First-principles data

cubic UPa3Cs4O12 (space group Im-3m) by r²SCAN -> mean Bader charge (Cs) 0.82 e, mean Bader charge (Pa) 2.95 e, mean Bader charge (U) 2.80 e, mean Bader charge (O) -1.25 e